PET-OMAD-S (machine-learned potential) gives BaCuZn2 [#160] a volume of 22.6 Å³/atom.
LDA gives SnSi5 [#119] (at the lattice parameters of GeSi5) (remark: doubtful: the gap is so narrow that the bands may be crossed or inverted) a calculated band gap of 0.03 eV.
r2SCAN predicts that La2ZrTaGe2 [Immm] (on the lattice of La2HfZrGe2) has a density of states within about 0.2 eV of the Fermi level of 1.271 states/eV per atom.
r2SCAN gives BeAl2SiN4 [#121] a volume of 9.4 Å³/atom.
HISS predicts that RbCoSe2 [#119] (remark: doubtful) has a mean Fermi velocity of 5.676 10⁵ m/s.
HSE06 gives A15 V3Au ((001) biaxial strain, ε = +1.2%) a lowest optical phonon at the zone centre (negative if imaginary) of 101.2 cm⁻¹.
rVV10 predicts that CaBa2Br6 [#166] has a bulk modulus of 17 GPa.
PET-OMat-S (machine-learned potential) predicts that HfV2MoO6 [R3] has a shear modulus (Hill average) of 69.54 GPa, a Young's modulus (Hill average) of 183.6 GPa, an elastic constant C11 of 270.5 GPa, an elastic constant C12 of 134.3 GPa, an elastic constant C13 of 126.0 GPa and an elastic constant C33 of 226.9 GPa.
PBEsol gives RbNa2AgO2 [#58] a volume of 18.8 Å³/atom.
SOGGA11 predicts that Mg2SeTe [#166] has a volume of 23.1 Å³/atom.
PBEsol predicts that Ag2SiSe3 [#14] (-2.4% axial strain in the [010] direction) has a volume of 23.1 Å³/atom.
r2SCAN predicts that Mg2ZnCdTe4 [Pm] has a volume of 32.8 Å³/atom.
HSE06 gives Zn5S4Te [#160] (4.5 GPa) a change in volume of -5.761 %.
r2SCAN+D3(BJ)-ATM gives Zn5SSe4 [I-4m2] a hole mass (harmonic mean over directions) of 0.306 m_e.
r2SCAN predicts that NaTlSeS2 [Cc] has a formation energy of -0.52 eV/atom.
r2SCAN predicts that HfVAl2 [#123] has a resistivity at 300 K of 20.5 μΩ cm.